Simulation summary

crystal; space group; case; theory; remark; γ_surf [J m⁻²]
orthorhombic NaLiTe; Pnma, no. 62; (010) surface plane, thickness t = 9.1 Å; r²SCAN; -; 0.44
tetragonal MgHfZrAg; P4mm, no. 99; (110) surface plane, thickness t = 8.9 Å; LDA; doubtful: it includes the strain energy of another functional's geometry; 1.70